Within ωB97X-D3(BJ), the saddle point for the gas-phase AlH(CH3)2 + TiCl4 → AlH(CH3)Cl + Ti(CH3)Cl3 ligand-exchange reaction (singlet-state reaction) is found to have a Ti···C separation in the nascent bond of 2.06 Å and a MBO(Ti···C) for the bond being formed of 1.10.